First-principles data

isolated neutral Kr–Re atom pair, lowest electronic state found, classical scattering, repulsive part of the potential, Re projectile on a stationary Kr target, lab-frame energy; scalar-relativistic r2SCAN (remark: not checked against measurements); S_n at 322 eV: 696 eV Å²; S_n at 967 eV: 1340 eV Å²; S_n at 3222 eV: 2500 eV Å²; S_n at 9666 eV: 4160 eV Å²
P42/nmc-phase Hf0.5Zr0.5O2 whose cation sites are 6.25% Mg and whose O sites are 3.12% vacant, the vacancies compensating the dopant, epitaxially strained to the (001) plane of the polar phase at -2% biaxial strain, in its own lowest-energy orientation, single Hf15Zr15Mg2O62 SQS; r2SCAN+rVV10 (remark: not checked against measurements; the tetragonal cell is distorted, and is tetragonal only on average); orientationally averaged ε_∞: 4.79
ClF3 adsorbed on TiN(111) with a full monolayer of O at the next N lattice sites and 1/3 ML H bonded to the O, coverage 1.08 per nm², reacted: split into Cl (on Ti), 2 × F (on Ti) and HF (with H from the surface, unbound), 3 Cl-F bonds opened; r2SCAN+rVV10 (remark: an idealized termination); Bader charge of the adsorbate, summed over its original atoms: -2.54 e; work function change upon adsorption: 2.44 eV
C (Fd-3m), interstitial C next to interstitial C, charge -1, spin 1/2, about C1 symmetry, nucleus: C with 3 C at 1.28 to 1.41 Å, part of the defect, 2.36 Å from the atom with the most spin; PBEsol on HSE06 geometries; isotropic HFCC for ¹³C: 4.29 MHz; anisotropic ¹³C HFC A_aniso (A∥ = A_iso + 2A_aniso): 0.66 MHz; ∫(ρ↑ − ρ↓) dV over the atom's Voronoi cell: 0.006 electrons
dual cation-doped m-ZrO2 (P21/c) with La on 3.12% and Al on 3.12% of cation sites and charge-compensating vacancies on 1.56% of O sites, zero external stress, random alloy modelled by one Zr30LaAlO63 SQS; LDA; mean strain-clamped static permittivity, electronic plus ionic: 19.9; lowest principal static dielectric constant at constant strain: 16.8; intermediate principal static dielectric constant at constant strain: 21.0; largest principal low-frequency dielectric constant, clamped (fixed strain): 22.1
unsupported (011) nanosheet comprising 8 cationic layers of m-Hf0.5Zr0.5O2 (P21/c), Hf/Zr in alternate layers, double-sided adsorption, 2 H2O per side, cell area 38 Å²; one-shot HSE06 on r2SCAN+rVV10 orbitals and geometries (remark: this method missed its lab check; sensitive to the arrangement of H; the k-mesh can miss a band edge); bulk-based ionization potential (IP) of the surface with higher E_vac: 7.56 eV; ionisation energy from the bulk band edge (face with the lower vacuum level): 7.44 eV
α-quartz SiO2 (P3221), Al on Si's site next to interstitial Cu, charge +1, spin 1/2, about C1 symmetry, nucleus: O with 2 Si at 1.63 to 1.64 Å, 2.62 Å from the atom with the most spin; r2SCAN on HSE06 geometries; eQV_zz/h at the ¹⁷O nucleus: -4.67 MHz; ∫(ρ↑ − ρ↓) dV over the atom's Voronoi cell: 0.018 electrons
Si0.5Ge0.5(100)(2×1) with one H per dimer atom, etch step (*Si)2(*SiH)GeF + HF(g) → (*Si)(*SiH)GeF2 + *SiH (HF breaking the Ge-Si back bond), four-coordinate germanium site, initial bond distances 1.76 Å to fluorine and 2.40, 2.41 and 2.45 Å to silicon, 1.22 nm² cell; RPBE//r2SCAN+rVV10 (remark: not checked against measurements; one random arrangement of the alloy); adsorption energy of the unreacted molecule (negative = exothermic): -0.19 eV; reaction energy from the separated reactants to the product: 0.29 eV